Calculations on Y2La4Ge3Se3 in C2/m with PET-OMat-S (machine-learned potential) yield a bulk elastic modulus of 60 GPa. Calculations on InCaAsSe in R3m with r²SCAN yield a bulk elastic modulus of 43 GPa. Calculations on BiAgSrBa in F-43m with LDA yield a bulk elastic modulus of 38 GPa. With SevenNet-0 (machine-learned potential), we obtain for LiNbO3-type zinc tin trioxide in R3c a bulk elastic modulus of 169 GPa. Calculations on LuSc5SiSe3S2 in Cm with PET-OMat-S (machine-learned potential) yield a bulk elastic modulus of 81 GPa. With r²SCAN, we obtain for La2BiTe in Cmme a bulk elastic modulus of 54 GPa. With MACE-MPA-0 (machine-learned potential), we obtain for Hf5Al2C3 in R-3m a bulk elastic modulus of 163 GPa. Calculations on CuNi5 in P-6m2 with EAM (force field) yield a bulk elastic modulus of 147 GPa. With MACE-MPA-0 (machine-learned potential), we obtain for HfZr7 in Immm a bulk elastic modulus of 103 GPa. With PBEsol, we obtain for Ca4P2HBr in R-3m a bulk elastic modulus of 34 GPa. Calculations on AuNa5As2 in R-3m with PBEsol yield a bulk elastic modulus of 29 GPa. With MACE-MPA-0 (machine-learned potential), we obtain for Ta3Hf2Mo3C8 in P2/m a bulk elastic modulus of 342 GPa. With PET-OMAD-S (machine-learned potential), we obtain for HfSn2ZrS8 in C2/m a bulk elastic modulus of 42 GPa. Calculations on Ti7Ni in Im-3m with PBEsol yield a bulk elastic modulus of 123 GPa. Calculations on KRbTe5 in Cm with r²SCAN yield a bulk elastic modulus of 16 GPa. Calculations on ZnCuCaGe2 in I-4m2 with PET-OMat-S (machine-learned potential) yield a bulk elastic modulus of 69 GPa.